First-principles data

With ωB97M-V/SMD//B3LYP-D4, we obtain for the third transition state in the aqueous cleavage of the Si-H bond of Si(SiH3)F2-H (a cluster model of silicon) by acid hydrolysis with H3O⁺ (3 further explicit waters, etchant at 1 mol/L, associative path; at this point: Si-H breaks and H transfer) a Si-H Wiberg bond order (bond to the leaving group) of 0.38, an intrinsic atomic orbital charge on the central Si of 1.50 e and an intrinsic atomic orbital charge on the leaving H of -0.28 e.
With ωB97M-V/SMD//B3LYP-D4, we obtain for the second transition state in the aqueous oxidation of the Si-H bond of SiH2(NH2)-H (a cluster model of hydrogen-rich nitride or polysilazane) by HO2⁻ (3 further explicit waters, etchant at 1 mol/L, multistep oxidation; at this point: H transfer) a Si-H Wiberg bond order (bond to the leaving group) of 0.88, an intrinsic atomic orbital charge on the central Si of 0.97 e and an intrinsic atomic orbital charge on the leaving H of -0.23 e.